Formula, Symmetry, System, Method, Remark, Calculated bandgap [eV], expt.
LuMnRh₂, "Pmmm, no. 47", keeping the TiMnRh₂ lattice, PBEsol+DMFT, -, 0.0, -
C₂Cl₄N₃P, "Cmcm, no. 63", -0.75% equibiaxial strain in (010), rVV10, -, 3.5, -
Sr₂MgI₆, "C2/m, no. 12", -, DSH, -, 5.3, -
In₃AlAs₂Sb₂, "P3m1, no. 156", -, PBEsol, -, 0.0, -
La2Co2PbGe3Si2, Iba2, -, HSE06, -, 0.0, -
Sc₃Co₂Ga, "P4/mmm, no. 123", ferromagnetic order, HSE06, -, 0.0, -
tetragonal tungsten bronze K₃Li₂Nb₅O₁₅, "P4/mbm, no. 127", "(110) plane strained biaxially by +3%, remaining dimensions unchanged", HSE06, -, 2.9, unstrained K3Li2Nb5O15 (P4bm): band gap = 3.2 eV (298 K)
Ga₂AlP₃, "Cm, no. 8", -, PBEsol+D3, -, 1.4, -
chromium(II) sulfide, "P6₃/mmc, no. 194", keeping the CrSe lattice, PBEsol+DMFT, -, 0.0, -
Pt₂S₃Te, "P3m1, no. 156", -, rVV10, -, 0.0, -
C₂₂H₂₄S₂, "P1̄, no. 2", P = 2 GPa, r²SCAN+rVV10, -, 2.7, -
SrMn₂N₃, "Cmcm, no. 63", -2.25% equibiaxial strain in (010), PBEsol, -, 0.0, -
Yb₃Ag₂HgGe₃, "Imm2, no. 44", -, MS-PBEl, 4f levels left out, 0.0, -
Na₂PdBr₆, "R3̄, no. 148", -, r²SCAN-L, -, 1.0, -
SrCrF₆, "R3̄m, no. 166", -, LDA+SOC, -, 0.0, -
Bi₃S₃O₂, "I4/mmm, no. 139", P = 4 GPa, HSE06+D3, -, 0.5, -
CH₇Ga₃O, "P1̄, no. 2", -, HSE06+D3(BJ), -, 3.7, -
MnBeZn₂S₄, "I4̄2m, no. 121", keeping the MgBeZn₂S₄ lattice, PBEsol, -, 1.2, -
Pb₄H₆Cl₁₀Si₄, "P1̄, no. 2", "uniaxially strained by -3.6% along [100], zero transverse strain", TASK, -, 2.8, -
InAlS₂, "Cm, no. 8", -, LDA, -, 0.8, -
BaNiPb₂, "Cmcm, no. 63", uniaxial strain ε = +1% along [100], HSE06, -, 0.0, -
Mn2PtNiN, P4/mmm, at 10 GPa, LDA, -, 0.0, -
Au2ZnSiS4, Pc, -, r²SCANh, -, 2.8, -
AlGaP₂Te₄Se₄, "P1, no. 1", "uniaxially strained by +1% along [100], zero transverse strain", HISS, -, 1.8, -
LiHg₂InSe₂S₂, "P4̄, no. 81", +2% equibiaxial strain in (001), r2SCAN, -, 1.0, -
LiSbS2, Pnma, -, evGW@r²SCAN, -, 2.9, -
Mo₄Te₅S₃, "Cm, no. 8", "[001], [010] shear strain component = +4.5%", r²SCAN+rVV10, -, 0.7, -
Sn₄Se₃Te, "Pm, no. 6", -, GW (G0W0@r²SCAN), -, 0.8, -
Na₂BrI, -, "two-dimensional (2D) nanosheet, keeping the Ag₂BrI lattice", r2SCAN, -, 4.0, -
Pb₇SnS₆Se₂, "C2/m, no. 12", -, rSCAN, -, 0.5, -
CuAu-type copper indium sulfide, -, +1.6% equibiaxial strain in (001), PBEsol, -, 0.0, "unstrained CuInS2 (chalcopyrite, I-42d): band gap = 1.53 eV"
TiFeN, "P4/nmm, no. 129", moments alternating up-down-up-down, sX-LDA, -, 0.0, -